Simulation summary

CuCd₂GaTe₄ (I4̄2m) / HSE03 / calculated energy band gap: 1.1 eV
Zr₄HfSiN₂ (P6̄m2) / hybrid DFT (HSE06) / calculated energy band gap: 0.0 eV
PdCr₂Te₄ (C2/m), lattice fixed to that of PdTi₂Te₄ / hybrid DFT (HSE06) / calculated energy band gap: 0.0 eV
Hg₃Zn₄Te₇ (R3m), R3m ordering, 14% unlike pairs / DFT-LDA / calculated energy band gap: 0.0 eV